Calculated properties

1. S at the Σ13 (431)[-111] symmetric tilt grain boundary in bcc Mo, one solute atom per 1.01 nm²: DFT (r2SCAN) (remark: this method missed its lab check) E<sub>seg</sub>,min (from a bulk Mo substitutional site, negative if bound) -2.10 eV